DFT results

crystal, space group, system, theory, remark, result
Al5PSb4, I-4, -, mTASK, -, hole mass (harmonic mean over directions) 0.296 m_e
SrCuAs, -, "(11-20)-oriented film, about 8 Å thick (on the ordered crystal's own axes), with Sb for the outermost As", HSE, -, electron affinity 3.1 eV
Y2ZnGa3(11-20) slab, P3m1, 8.7 Å film, HSE, -, density of states within about 0.2 eV of the Fermi level 0.298 states/eV per atom
CaNi4Al8, C2/m, "neutral Al vacancy (14-fold site), 26-atom cell", r²SCAN, -, density of states within about 0.4 eV of the Fermi level 0.355 states/eV per atom
rock-salt TiC, Fm-3m, "Ge substituting for Ti, 1 in 16", r²SCAN, -, density of states within about 0.4 eV of the Fermi level 0.149 states/eV per atom
NbSe2Cl2, P-1, -, PBEsol+DMFT, -, largest lasting moment of a d shell in the paramagnet 0.000 μB; largest instantaneous moment of a d shell 1.579 μB
Cu3SbTe2Se2, C2, -, GGA-PBEsol, -, formation energy -0.1 eV/atom
Ti3TaSn2(10-10) slab, P-3m1, 16.1 Å film, GGA-PBEsol, -, surface energy 1.9 J/m2
TlIn4I5, C2/m, "Cd substituting for In (site 2 of 2), 1 in 12", r2SCAN+rVV10, -, net spin moment of the cell 1 μB; largest spin moment on one atom 0.447 μB
Pb4Se3Te, P4/mmm, "(110) surface, 12.4 Å film", r²SCAN, -, electron affinity 3.5 eV
Ru2Al3, I4/mmm, "Bi substituting for Al (next to 6 Al and 8 Ru), 1 in 15", GGA-PBEsol, -, density of states within about 0.4 eV of the Fermi level 0.252 states/eV per atom
Fe4Ni5, I4/mmm, -, r²SCAN, -, net magnetic moment 1.7 μB/atom
Ni3AuInBi, P3m1, "(11-20) surface, 8.8 Å film", r2SCAN+rVV10, -, density of states within about 0.2 eV of the Fermi level 0.659 states/eV per atom
TaSn4Se10, P-3m1, -, r2SCAN+D3(BJ), doubtful: the cell's symmetry or starting geometry may have kept it from a lower structure, density of states within about 0.4 eV of the Fermi level 0.195 states/eV per atom
Pb4CdS5(001) slab, I4/m, 11.7 Å film, PET-OMat-S (machine-learned potential), -, surface energy 0.1 J/m2
ZnTa2O6, C2, -, GGA-PBEsol, -, bulk modulus 109 GPa
TiVAs(100) slab, P4/nmm, 10.6 Å film, r²SCAN, -, work function 4.0 eV
ordered BaSe0.5Te0.5, Pmmn, -, PET-OMAD-S (machine-learned potential), -, formation energy -1.9 eV/atom
Nb5Au, P-1, -, HSE03, -, calculated band gap 0.0 eV
RuRh4Al5(110) slab, P4/mmm, 4.2 Å film, r²SCAN, -, surface energy 2.3 J/m2
Cs2ReFBr5(100) slab, I4mm, 7.5 Å film, HSE, not the ground state, mean distance to the nearest neighbour 2.589 Å; distance between the film's outermost nuclei 6.864 Å; shortest distance between two atoms 1.943 Å
Ga3P2As, Cc, "neutral arsenic-on-phosphorus antisite defect (As_P) (site 1 of 2), 36-atom cell", HSE, -, calculated widest gap near the Fermi level 2.114 eV; calculated gap between filled and empty levels 2.114 eV
V4Pt5Au, P4/mmm, -, PET-OMat-S (machine-learned potential), -, volume 15 Å³/atom
BaInTaO5, C2/c, "(110) surface, 11.0 Å film", HSE, -, mean distance to the nearest neighbour 2.031 Å; distance between the film's outermost nuclei 9.100 Å; shortest distance between two atoms 1.816 Å